Compound	Space group	Method	Remark	Result
Hf4CdBa3O12	#38	hybrid DFT (HSE06)	-	computed least direct gap 4.56 eV; density 8.45 g/cm³
Nd2O3	#59	DFT (r2SCAN)	4f moments left out	net moment 0.00 μB/atom